{"compound": "aqueous [Zn(C2H2N3)(C2H3N3)(H2O)4]⁺", "system": "octahedral, singlet, ligand bound by 2 ring N, protonated at ring N; ligand, in any protonation state: 1,2,4-triazole", "method": "ωB97M-V/SMD//B3LYP-D4 with no outer waters", "HOMO level [eV]": -9.489, "LUMO energy level (E_LUMO, potentially a diffuse state) [eV]": 0.483, "ΔG_solv (implicit solvent) [kJ/mol]": -336.7, "dipole moment (origin at the center of mass) [D]": 16.66}
{"compound": "[WF₃(OH)(H₂O)₂] species in an aqueous medium", "system": "octahedral structure, 2S + 1 = 3", "method": "ωB97M-V/SMD//B3LYP-D4 with no outer waters", "HOMO level [eV]": -7.547, "LUMO energy level (E_LUMO, potentially a diffuse state) [eV]": 0.645, "ΔG_solv (implicit solvent) [kJ/mol]": -173.8, "electric dipole moment (μ) [D]": 14.71}
{"compound": "[La(NO₃)(OH)(H₂O)₆]⁺ dissolved in water", "system": "distorted dodecahedral, singlet, ligand bound by 1 O; ligand, in any protonation state: nitrate", "method": "ωB97M-V/SMD//B3LYP-D4 with no outer waters", "HOMO level [eV]": -10.274, "LUMO energy level (E_LUMO, potentially a diffuse state) [eV]": 0.361, "ΔG_solv (implicit solvent) [kJ/mol]": -491.3, "dipole moment (origin at the center of mass) [D]": 20.55}
{"compound": "[Ba(H₂SiO₄)(H₂O)₈] species in an aqueous medium", "system": "distorted capped square antiprismatic, singlet, ligand bound by 1 O, protonated at O ×2; ligand, in any protonation state: silicate", "method": "ωB97M-V/SMD//B3LYP-D4 with no outer waters", "HOMO level [eV]": -9.367, "LUMO energy level (E_LUMO, potentially a diffuse state) [eV]": 0.320, "ΔG_solv (implicit solvent) [kJ/mol]": -323.1, "electric dipole moment (μ) [D]": 28.28}
{"compound": "[Zr(C₂H₃O₃)(OH)(H₂O)₅]²⁺ in aqueous solution", "system": "dodecahedral, singlet, ligand bound by 1 alcohol OH and 1 carboxyl O, protonated at coordinated alcohol O; ligand, in any protonation state: glycolate", "method": "ωB97M-V/SMD//B3LYP-D4 with no outer waters", "HOMO level [eV]": -10.721, "LUMO energy level (E_LUMO, potentially a diffuse state) [eV]": 0.359, "ΔG_solv (implicit solvent) [kJ/mol]": -1035.5, "dipole moment (origin at the center of mass) [D]": 23.50}
{"compound": "[WCl(OH)₃(H₂O)₂] species in an aqueous medium", "system": "distorted octahedron, 2S+1 = 3", "method": "ωB97M-V/SMD//B3LYP-D4 with no outer waters", "HOMO level [eV]": -7.602, "LUMO energy level (E_LUMO, potentially a diffuse state) [eV]": 0.578, "ΔG_solv (implicit solvent) [kJ/mol]": -146.6, "electric dipole moment (μ) [D]": 10.70}
{"compound": "[Ni(C₂H₂N₃)(C₂H₃N₃)(H₂O)₄]⁺ dissolved in water", "system": "octahedral, triplet, ligand bound by 2 ring N, protonated at ring N; ligand, in any protonation state: 1,2,4-triazole", "method": "ωB97M-V/SMD//B3LYP-D4 with no outer waters", "HOMO level [eV]": -9.411, "LUMO energy level (E_LUMO, potentially a diffuse state) [eV]": 0.603, "ΔG_solv (implicit solvent) [kJ/mol]": -320.5, "dipole moment (origin at the center of mass) [D]": 13.30}
{"compound": "aqueous [Cu(C2H4NO2)(H2O)]", "system": "distorted T-shaped, singlet, ligand bound by 1 O on N and 1 carbonyl O, protonated at amide N; ligand, in any protonation state: acetohydroxamate", "method": "ωB97M-V/SMD//B3LYP-D4 with no outer waters", "HOMO level [eV]": -8.230, "LUMO energy level (E_LUMO, potentially a diffuse state) [eV]": 0.620, "ΔG_solv (implicit solvent) [kJ/mol]": -92.0, "electric dipole moment (μ) [D]": 3.51}
{"compound": "aqueous [Pb(CH2N5)2(H2O)3]", "system": "roughly square pyramidal, singlet, ligand bound by 2 ring N; ligand, in any protonation state: 5-aminotetrazolate", "method": "ωB97M-V/SMD//B3LYP-D4 with no outer waters", "HOMO level [eV]": -8.968, "LUMO energy level (E_LUMO, potentially a diffuse state) [eV]": 0.641, "ΔG_solv (implicit solvent) [kJ/mol]": -227.4, "electric dipole moment (μ) [D]": 23.89}
{"compound": "[Bi(H₃SiO₄)₂(H₂O)₃]⁺ dissolved in water", "system": "roughly square pyramidal, singlet, ligand bound by 2 O, protonated at O ×6; ligand, in any protonation state: silicate", "method": "ωB97M-V/SMD//B3LYP-D4 with no outer waters", "HOMO level [eV]": -11.013, "LUMO energy level (E_LUMO, potentially a diffuse state) [eV]": 0.491, "ΔG_solv (implicit solvent) [kJ/mol]": -392.0, "dipole moment (origin at the center of mass) [D]": 11.99}
{"compound": "Ce(C₂H₆O₂)(H₂O)₆³⁺ (aq)", "system": "distorted square antiprismatic, doublet, ligand bound by 2 alcohol OH, protonated at coordinated alcohol O ×2; ligand, in any protonation state: ethylene glycol", "method": "ωB97M-V/SMD//B3LYP-D4 with no outer waters", "HOMO level [eV]": -9.407, "LUMO energy level (E_LUMO, potentially a diffuse state) [eV]": 0.210, "ΔG_solv (implicit solvent) [kJ/mol]": -1784.2, "dipole moment (origin at the center of mass) [D]": 5.34}
{"compound": "[Cu(H₂P₂O₇)(H₂O)₂]- (solvent: water)", "system": "distorted T-shaped, singlet, ligand bound by 1 phosphoryl O, protonated at phosphoryl O ×2; ligand, in any protonation state: pyrophosphate", "method": "ωB97M-V/SMD//B3LYP-D4 with no outer waters", "HOMO level [eV]": -8.569, "LUMO energy level (E_LUMO, potentially a diffuse state) [eV]": 0.580, "ΔG_solv (implicit solvent) [kJ/mol]": -346.8, "dipole moment (origin at the center of mass) [D]": 13.48}
{"compound": "[Cd(C₅H₇O₂)(OH)(H₂O)₂] species in an aqueous medium", "system": "distorted trigonal bipyramidal, singlet, ligand bound by 2 carbonyl O; ligand, in any protonation state: acetylacetonate", "method": "ωB97M-V/SMD//B3LYP-D4 with no outer waters", "HOMO level [eV]": -8.650, "LUMO energy level (E_LUMO, potentially a diffuse state) [eV]": 0.553, "ΔG_solv (implicit solvent) [kJ/mol]": -140.4, "electric dipole moment (μ) [D]": 11.33}
{"compound": "aqueous [TiCl3(OH)2(H2O)]²⁻", "system": "distorted octahedral, doublet", "method": "ωB97M-V/SMD//B3LYP-D4 with no outer waters", "HOMO level [eV]": -7.461, "LUMO energy level (E_LUMO, potentially a diffuse state) [eV]": 0.678, "ΔG_solv (implicit solvent) [kJ/mol]": -774.4, "dipole moment (origin at the center of mass) [D]": 7.40}
{"compound": "[Hf(C₆H₄NO₂)(OH)(H₂O)₅]²⁺ in aqueous solution", "system": "dodecahedral, singlet, ligand bound by 1 carboxyl O and 1 ring N; ligand, in any protonation state: picolinate", "method": "ωB97M-V/SMD//B3LYP-D4 with no outer waters", "HOMO level [eV]": -10.143, "LUMO energy level (E_LUMO, potentially a diffuse state) [eV]": -0.065, "ΔG_solv (implicit solvent) [kJ/mol]": -963.9, "dipole moment (origin at the center of mass) [D]": 21.56}
{"compound": "aqueous [Sb(O₂)(OH)₅]²⁻ ion", "system": "octahedral, singlet, ligand bound by 1 O; ligand, in any protonation state: peroxide", "method": "ωB97M-V/SMD//B3LYP-D4 with no outer waters", "HOMO level [eV]": -8.057, "LUMO energy level (E_LUMO, potentially a diffuse state) [eV]": 0.575, "ΔG_solv (implicit solvent) [kJ/mol]": -918.1, "dipole moment (origin at the center of mass) [D]": 7.57}